Calculated properties

Calculations on the reaction Ru(acac)2(CO)2* → Ru(acac)2(CO)* + CO* on Ru(0001) precovered with 1.9 acac per nm² (1.59 nm² cell, acac: acetylacetonate) with harmonic transition-state theory on optB88-vdW//rev-vdW-DF2 (remark: the same calculation in rev-vdW-DF2 missed its lab check on clean surfaces' barriers; the saddle has no imaginary mode on a rigid slab; any barrier to entering the layer is left out; may be too fast, as any rise to the separated fragments isn't counted) yield a log10 of the reactive sticking probability at 300 °C, assuming no blocking by the layer of 0.0.

With harmonic transition-state theory on rev-vdW-DF2, we obtain for the reaction MoCp(CO)2(NO)* → Mo(CO)2(NO)* + (Cp)* on Mo(321) precovered with 1.8 (Cp) per nm² (1.67 nm² cell) (remark: this method missed its lab check on clean surfaces' barriers; the barrier may be far too high, as the path may not begin at the reactant's lowest pose; may be too fast, as any rise to the separated fragments isn't counted) a log10 of the reactive sticking probability at 300 °C, assuming no blocking by the layer of 0.0.

Calculations on the splitting of adsorbed Al(CH3)2Cl into adsorbed Al(CH3)2 and one chlorine adatom on the Al-terminated (001) face of theta-phase CuAl2 precovered with copper at an areal density of 21.9 atoms/nm² (A = 1.46 nm²) with harmonic transition-state theory on RPBE//rev-vdW-DF2 (remark: the layer has a lower arrangement that the search missed; the barrier may be too high, as the path starts above the reactants' lowest state; the surface itself rearranges; counts from the reactant's rearranged layer; the top may be too high, as its layer is in a higher form than the reactant's; the layer is metastable) yield a reactive sticking coefficient at 300 °C (log10) of -11.0.

With harmonic transition-state theory on rev-vdW-DF2, we obtain for the ligand dissociation step Al[MeC(NiPr)2]I2* → AlI2* + MeC(NiPr)2* on the Al/Co-terminated (110) facet of CoAl (iPr-amd: N,N'-diisopropylacetamidinate) (remark: this method missed its lab check on barriers; only an estimate, as no saddle converged; further bonds break past the saddle) a reactive sticking coefficient at 300 °C (log10) of -7.3.

Calculations on O–O bond breaking (O2* → 2 O*) on Rh(111) at an acac precoverage of 1.3 per nm² (1.57 nm² cell, acac: acetylacetonate) with harmonic transition-state theory on r2SCAN+rVV10//rev-vdW-DF2 (remark: the same calculation in rev-vdW-DF2 missed its lab check on clean surfaces' barriers; any barrier to entering the layer is left out; the slab's lower magnetic state isn't used) yield a log10 of the reactive sticking probability at 300 °C, assuming no blocking by the layer of 0.0.

Calculations on H2O(a) → OH(a) + H(a) on Si-terminated t-MoSi2(112) predosed to a coverage of 12.1 O atoms/nm² (A = 1.24 nm²) with harmonic transition-state theory on r2SCAN+rVV10//rev-vdW-DF2 (remark: the same calculation in rev-vdW-DF2 missed its lab check on clean surfaces' barriers; the layer has a lower arrangement that the search missed; the surface itself rearranges; may include a further rebuilding of the surface; any barrier to entering the layer is left out) yield a log10 of the reactive sticking probability at 300 °C, assuming no blocking by the layer of 0.0.

Calculations on the reaction Ir(EtCp)(chd)* → Ir(cyclo[C(CHCH3)CHCHCHCH])(chd)* + H* on Ir(111) precovered with 7.4 O per nm² (1.61 nm² cell, chd: 1,3-cyclohexadiene) with harmonic transition-state theory on rev-vdW-DF2 (remark: this method missed its lab check on clean surfaces' barriers; the barrier may be too high, as the path starts above the reactants' lowest state; any barrier to entering the layer is left out; may be too fast, as any rise to the separated fragments isn't counted) yield a log10 of the reactive sticking probability at 300 °C, assuming no blocking by the layer of -3.1.